Computed values

* Co2FeAl [Fm-3m, cubic]: GGA-PBEsol average current spin polarisation with electron–phonon scattering alone 70 %, maximum current spin polarization in any direction (electron–phonon scattering only) 70 %, absolute value of the average spin polarisation of the phonon-limited current 70 %, smallest principal value of the phonon-limited resistivity tensor at 300 K 5.35 uOhm cm
* MnRhBe2 [Fm-3m, cubic]: GGA-PBEsol average current spin polarisation with electron–phonon scattering alone 43 %, maximum current spin polarization in any direction (electron–phonon scattering only) 43 %, absolute value of the average spin polarisation of the phonon-limited current 43 %, smallest principal value of the phonon-limited resistivity tensor at 300 K 5.90 uOhm cm